compound & symmetry & method & bulk elastic modulus [GPa] \\
\hline
Ti4C3As & No. 194 & PBEsol & 215 \\
NaCu3Zr2O6 & C2/m & r2SCAN & 110 \\
KBa4Hf5N10 & P4/n & r2SCAN & 103 \\
Sc3TaN4 & No. 65 & r2SCAN & 248 \\
Na3Hf3W8N16 & P-3m1 & r²SCAN+rVV10 & 201 \\
Zr3Ge2C2 & No. 166 & PBEsol & 147 \\
GdY7Si8O28 & No. 3 & r2SCAN & 147 \\
Zn4BeS5 & No. 119 & r²SCAN+rVV10 & 85 \\